detailed balance with unit sticking on optB88-vdW//rev-vdW-DF2 predicts that AlH2Cl on Al-terminated NiAl(100) (remark: the same calculation in rev-vdW-DF2 missed its lab check on binding energies) has a log10 of the rate constant for desorption in s⁻¹ at 200 °C of -10.6, a log10 of the rate constant for desorption in s⁻¹ at 300 °C of -5.9 and a log10 of the rate constant for desorption in s⁻¹ at 400 °C of -2.6.